HSE06 ΔSCF on r2SCAN+rVV10 geometries run on hydroxylated wurtzite ZnO(0001), with 5.6 bridging OH per nm², surface Zn atom (bonded to 3 O; 1.4 Å below the adsorbate-free surface's top heavy atom) beside intact adsorbed SiH4, coverage 0.92 per nm² (remark: its lab check passed, but had no case like this; the slab has an unscreened polarization field; the slab's own field lowers the top's lines by roughly 0.2 eV against the substrate's; at best metastable, as a reacted form is lower; a bond of the surface opens) finished: XPS chemical shift of Zn 2p3/2 from the substrate component = 0.55 eV